Simulation summary

1. dimerized Si(100)-(2×1), θ(H) = 1 ML, one H on every dimer atom, reaction Si-H* + SiH(NMe2)3 → Si-SiH(NMe2)2* + HNMe2 (ligand exchange on a hydrogen-ended surface), surface supercell of 1.18 nm²: RPBE//r2SCAN+rVV10 (remark: not checked against measurements) Ea (relative to the adsorbed state) 1.41 eV, energy of the transition state above the separated reactants 1.79 eV, reverse reaction barrier relative to the adsorbed product state 0.91 eV, max(Ej − Ei) over all states i and later states j of the reaction path, including the desorbed state 1.79 eV
2. OH-terminated a-SiO2, 4.1 OH/nm², etch step (*O)2Si(OH)2 + H2O(g) → (*O)Si(OH)3 + *OH (H2O breaking the Si-O back bond, with a neighbouring group of the surface as the proton's relay), reactant-state bonds at one Si centre: r(Si–O) = 1.60/1.63/1.64/1.64 Å, cell area = 1.45 nm²: ωB97M-V//r2SCAN+rVV10 (remark: r2SCAN+rVV10 missed its lab check on barriers; a higher saddle may lie on the way; one patch of a glass that a learned potential made; one site of one small amorphous model; the surface is metastable, as it has a lower form) activation energy Ea, referenced to the adsorbed state 2.26 eV, ΔETS (relative to the separated reactants) 1.63 eV, backward reaction barrier 1.82 eV